Calculated properties

coincidence interface of Al3Sc(111) with Ti-terminated TiN(111), 1:4 surface unit cells, twist angle 0°, in-plane strain in TiN of -3.4% and -3.4%
functional: RPBE
remark: not checked against measurements; an idealized interface; the partner is strained, as a thick film wouldn't be; its electronic or magnetic state is unsure
work of separation for cohesive failure in the Al3Sc, leaving its interfacial layer bonded to the other side: 2.29 J/m²